Calculated properties

At the r2SCAN level, the (001) surface of Pt2SbTe3 (space group C2/m) (slab: large) shows an Ead of C using r²SCAN of 4.91 eV, a CH3 adsorption energy (r2SCAN) of 0.66 eV and a ΔE(C*) − ΔE(CH3*) computed with r2SCAN of 4.25 eV.
According to r2SCAN, intermetallic Hf2RePt (space group Fm-3m) has a calculated electronic band gap of 0.00 eV.
At the r2SCAN level, RuOs (space group Pmma) shows a density of 17.60 g/cm^3, a decomposition energy (negative if stable) of -1 meV/atom, an atomization energy per atom of 7.18 eV/atom and a DOS at EF of 0.62 per eV per atom.
At the r2SCAN level, ZrAuGa (space group P-6m2) shows a ΔE for the lowest-energy site swap of two unlike atoms of 0.67 eV.